Task: estimate the RPBE//r²SCAN+rVV10 result for the reaction Mg-O-H* + ZnEt2 → Mg-O-ZnEt* + C2H6 (next cycle's ligand exchange; following O-H* + MgCp2 → O-Mg(C5H5)* + CpH and then O-Mg(C5H5)* + H2O → O-Mg(OH)* + CpH; the grafted Mg is bonded to two O and one OH of the surface) on (101) face of α-cristobalite (SiO2) bearing 4.9 single silanols (≡Si–OH) per square nanometre (simulation cell of area 1.63 nm²) (remark: not checked against measurements; includes a rearrangement of the surface; other bonds change too; the starting surface has a lower form).
Answer: adsorption energy before reaction (negative if bound) 0.03 eV